Simulation summary

With DFT-r2SCAN, we obtain for intermetallic Sc3Fe (Immm, No. 71) a mean atoms-in-molecules (AIM) basin volume for Sc of 16.3 Å^3 and a mean atoms-in-molecules (AIM) basin volume for Fe of 33.3 Å^3. Calculations on intermetallic MgIr2Al (P4/mmm, No. 123) with DFT-r2SCAN yield a mean atoms-in-molecules (AIM) basin volume for Mg of 4.7 Å^3, a mean atoms-in-molecules (AIM) basin volume for Ir of 23.5 Å^3 and a mean atoms-in-molecules (AIM) basin volume for Al of 4.2 Å^3. Calculations on ZrSnF6 (Fm-3m) with DFT-r2SCAN yield a mean atoms-in-molecules (AIM) basin volume for Zr of 9.9 Å^3, a mean atoms-in-molecules (AIM) basin volume for Sn of 20.7 Å^3 and a mean atoms-in-molecules (AIM) basin volume for F of 17.8 Å^3. With DFT-r2SCAN, we obtain for intermetallic TiFe2Pt9 (P4/mmm, No. 123) a mean atoms-in-molecules (AIM) basin volume for Ti of 8.6 Å^3, a mean atoms-in-molecules (AIM) basin volume for Fe of 9.6 Å^3 and a mean atoms-in-molecules (AIM) basin volume for Pt of 16.6 Å^3. With DFT-r2SCAN, we obtain for the lead yttrium tin sulfide Pb3Y2Sn3S12 (Pmc21, No. 26) a mean atoms-in-molecules (AIM) basin volume for Pb of 23.3 Å^3, a mean atoms-in-molecules (AIM) basin volume for Y of 14.6 Å^3, a mean atoms-in-molecules (AIM) basin volume for Sn of 15.3 Å^3 and a mean atoms-in-molecules (AIM) basin volume for S of 26.6 Å^3. With DFT-r2SCAN, we obtain for ScPd5Ga2 (I4/mmm) a mean atoms-in-molecules (AIM) basin volume for Sc of 10.3 Å^3, a mean atoms-in-molecules (AIM) basin volume for Pd of 17.5 Å^3 and a mean atoms-in-molecules (AIM) basin volume for Ga of 11.3 Å^3. With DFT-r2SCAN, we obtain for the yttrium rhodium zinc silicide Y3Rh9Zn3Si2 (P-62m, No. 189) a mean atoms-in-molecules (AIM) basin volume for Y of 13.5 Å^3, a mean atoms-in-molecules (AIM) basin volume for Rh of 18.7 Å^3, a mean atoms-in-molecules (AIM) basin volume for Zn of 12.2 Å^3 and a mean atoms-in-molecules (AIM) basin volume for Si of 10.1 Å^3. Calculations on ZnCr4Se8 (F-43m) with DFT-r2SCAN yield a mean atoms-in-molecules (AIM) basin volume for Zn of 14.5 Å^3, a mean atoms-in-molecules (AIM) basin volume for Cr of 10.5 Å^3 and a mean atoms-in-molecules (AIM) basin volume for Se of 27.4 Å^3. With DFT-r2SCAN, we obtain for the potassium thallium chromium oxide K3TlCr2O8 (P-3m1, No. 164) a mean atoms-in-molecules (AIM) basin volume for K of 20.9 Å^3, a mean atoms-in-molecules (AIM) basin volume for Tl of 27.9 Å^3, a mean atoms-in-molecules (AIM) basin volume for Cr of 7.2 Å^3 and a mean atoms-in-molecules (AIM) basin volume for O of 18.1 Å^3. Calculations on ScHf3P4 (P2/c) with DFT-r2SCAN yield a mean atoms-in-molecules (AIM) basin volume for Sc of 10.3 Å^3, a mean atoms-in-molecules (AIM) basin volume for Hf of 13.2 Å^3 and a mean atoms-in-molecules (AIM) basin volume for P of 23.5 Å^3. With DFT-r2SCAN, we obtain for LaIrGeSi (Cmcm, No. 63) a mean atoms-in-molecules (AIM) basin volume for La of 21.3 Å^3, a mean atoms-in-molecules (AIM) basin volume for Ir of 24.1 Å^3, a mean atoms-in-molecules (AIM) basin volume for Ge of 23.0 Å^3 and a mean atoms-in-molecules (AIM) basin volume for Si of 11.9 Å^3. With r2SCAN+U+rVV10, we obtain for Mn3(SeO3)4 (P-1, No. 2) a mean atoms-in-molecules (AIM) basin volume for Mn of 8.9 Å^3, a mean atoms-in-molecules (AIM) basin volume for Se of 15.7 Å^3 and a mean atoms-in-molecules (AIM) basin volume for O of 14.4 Å^3. With DFT-r2SCAN, we obtain for the strontium bismuth titanium oxide SrBi2TiO6 (R3, No. 146) a mean atoms-in-molecules (AIM) basin volume for Sr of 16.3 Å^3, a mean atoms-in-molecules (AIM) basin volume for Bi of 19.5 Å^3, a mean atoms-in-molecules (AIM) basin volume for Ti of 7.4 Å^3 and a mean atoms-in-molecules (AIM) basin volume for O of 14.4 Å^3. Calculations on the cesium palladium gold oxide Cs2PdAuO4 (Amm2, No. 38) with DFT-r2SCAN yield a mean atoms-in-molecules (AIM) basin volume for Cs of 37.0 Å^3, a mean atoms-in-molecules (AIM) basin volume for Pd of 20.9 Å^3, a mean atoms-in-molecules (AIM) basin volume for Au of 22.2 Å^3 and a mean atoms-in-molecules (AIM) basin volume for O of 15.9 Å^3. Calculations on half-Heusler TiPdSb with DFT-r2SCAN yield a mean atoms-in-molecules (AIM) basin volume for Ti of 12.2 Å^3, a mean atoms-in-molecules (AIM) basin volume for Pd of 21.2 Å^3 and a mean atoms-in-molecules (AIM) basin volume for Sb of 26.9 Å^3. Calculations on the titanium gold carbide Ti4AuC2 (Cmcm, No. 63) with DFT-r2SCAN yield a mean atoms-in-molecules (AIM) basin volume for Ti of 9.9 Å^3, a mean atoms-in-molecules (AIM) basin volume for Au of 25.8 Å^3 and a mean atoms-in-molecules (AIM) basin volume for C of 14.1 Å^3. With r2SCAN+rVV10, we obtain for (NH4)2Zn(H2P2O7)2·2H2O (P-1, No. 2) a mean atoms-in-molecules (AIM) basin volume for N of 15.8 Å^3, a mean atoms-in-molecules (AIM) basin volume for H of 2.0 Å^3, a mean atoms-in-molecules (AIM) basin volume for Zn of 8.6 Å^3, a mean atoms-in-molecules (AIM) basin volume for P of 2.9 Å^3 and a mean atoms-in-molecules (AIM) basin volume for O of 16.6 Å^3. Calculations on the titanium ruthenium germanide Ti2RuGe2 (P4/mbm, No. 127) with DFT-r2SCAN yield a mean atoms-in-molecules (AIM) basin volume for Ti of 10.7 Å^3, a mean atoms-in-molecules (AIM) basin volume for Ru of 20.1 Å^3 and a mean atoms-in-molecules (AIM) basin volume for Ge of 17.7 Å^3. With r2SCAN+rVV10, we obtain for intermetallic Ba2ZnGa (R3m, No. 160) a mean atoms-in-molecules (AIM) basin volume for Ba of 45.5 Å^3, a mean atoms-in-molecules (AIM) basin volume for Zn of 25.3 Å^3 and a mean atoms-in-molecules (AIM) basin volume for Ga of 31.9 Å^3. Calculations on Mn7B3 (P63mc) with DFT-r2SCAN yield a mean atoms-in-molecules (AIM) basin volume for Mn of 10.7 Å^3 and a mean atoms-in-molecules (AIM) basin volume for B of 10.0 Å^3. With DFT-r2SCAN, we obtain for Ba2LuSbO6 (Fm-3m) a mean atoms-in-molecules (AIM) basin volume for Ba of 22.4 Å^3, a mean atoms-in-molecules (AIM) basin volume for Lu of 11.3 Å^3, a mean atoms-in-molecules (AIM) basin volume for Sb of 8.7 Å^3 and a mean atoms-in-molecules (AIM) basin volume for O of 13.6 Å^3. Calculations on the iron germanide Fe3Ge2 (R-3m, No. 166) with DFT-r2SCAN yield a mean atoms-in-molecules (AIM) basin volume for Fe of 11.3 Å^3 and a mean atoms-in-molecules (AIM) basin volume for Ge of 17.5 Å^3. Calculations on the silver platinum fluoride Ag3PtF8 (C222, No. 21) with DFT-r2SCAN yield a mean atoms-in-molecules (AIM) basin volume for Ag of 20.0 Å^3, a mean atoms-in-molecules (AIM) basin volume for Pt of 12.3 Å^3 and a mean atoms-in-molecules (AIM) basin volume for F of 15.0 Å^3. Calculations on the barium cobalt copper nitride Ba2CoCuN (P4/mmm, No. 123) with DFT-r2SCAN yield a mean atoms-in-molecules (AIM) basin volume for Ba of 26.7 Å^3, a mean atoms-in-molecules (AIM) basin volume for Co of 19.5 Å^3, a mean atoms-in-molecules (AIM) basin volume for Cu of 29.3 Å^3 and a mean atoms-in-molecules (AIM) basin volume for N of 14.3 Å^3. Calculations on Y2MgCu3Ge4 (P-4m2) with DFT-r2SCAN yield a mean atoms-in-molecules (AIM) basin volume for Y of 16.1 Å^3, a mean atoms-in-molecules (AIM) basin volume for Mg of 5.8 Å^3, a mean atoms-in-molecules (AIM) basin volume for Cu of 15.9 Å^3 and a mean atoms-in-molecules (AIM) basin volume for Ge of 22.8 Å^3. Calculations on intermetallic Sc3Cu2Zn (P-3m1, No. 164) with DFT-r2SCAN yield a mean atoms-in-molecules (AIM) basin volume for Sc of 11.8 Å^3, a mean atoms-in-molecules (AIM) basin volume for Cu of 23.0 Å^3 and a mean atoms-in-molecules (AIM) basin volume for Zn of 23.3 Å^3. Calculations on La8MgNi2Al (Imm2) with DFT-r2SCAN yield a mean atoms-in-molecules (AIM) basin volume for La of 30.5 Å^3, a mean atoms-in-molecules (AIM) basin volume for Mg of 22.9 Å^3, a mean atoms-in-molecules (AIM) basin volume for Ni of 25.6 Å^3 and a mean atoms-in-molecules (AIM) basin volume for Al of 36.1 Å^3. With DFT-r2SCAN, we obtain for La2FeRu3 (R-3m) a mean atoms-in-molecules (AIM) basin volume for La of 19.6 Å^3, a mean atoms-in-molecules (AIM) basin volume for Fe of 13.8 Å^3 and a mean atoms-in-molecules (AIM) basin volume for Ru of 19.6 Å^3. With DFT-r2SCAN, we obtain for YScInGa (P4mm) a mean atoms-in-molecules (AIM) basin volume for Y of 17.8 Å^3, a mean atoms-in-molecules (AIM) basin volume for Sc of 13.0 Å^3, a mean atoms-in-molecules (AIM) basin volume for In of 31.4 Å^3 and a mean atoms-in-molecules (AIM) basin volume for Ga of 27.7 Å^3. Calculations on Y4SbAs2P (P2/m, No. 10) with r2SCAN+rVV10 yield a mean atoms-in-molecules (AIM) basin volume for Y of 15.7 Å^3, a mean atoms-in-molecules (AIM) basin volume for Sb of 38.4 Å^3, a mean atoms-in-molecules (AIM) basin volume for As of 33.9 Å^3 and a mean atoms-in-molecules (AIM) basin volume for P of 33.0 Å^3. Calculations on the lanthanum tin silicide LaSnSi (Cmcm, No. 63) with DFT-r2SCAN yield a mean atoms-in-molecules (AIM) basin volume for La of 23.9 Å^3, a mean atoms-in-molecules (AIM) basin volume for Sn of 31.4 Å^3 and a mean atoms-in-molecules (AIM) basin volume for Si of 25.6 Å^3. Calculations on the barium chromium sulfide Ba2CrS4 (Pnma, No. 62) with r2SCAN+rVV10 yield a mean atoms-in-molecules (AIM) basin volume for Ba of 26.5 Å^3, a mean atoms-in-molecules (AIM) basin volume for Cr of 10.2 Å^3 and a mean atoms-in-molecules (AIM) basin volume for S of 29.8 Å^3.